Calculated properties

Crystal, Symmetry, System, Functional, CBM depth below vacuum [eV]
(11-20) SnHgS2 surface, #164, 3.6 Å thick film, DFT-PBEsol, 3.85